Computed values

[r2SCAN] scandium manganese carbide Sc3MnC3 (Cmcm, orthorhombic): Curie Weiss temperature = -48 K
[HSE06] Ag3VSe2S2 (Cmm2, orthorhombic): calculated band gap = 1.59 eV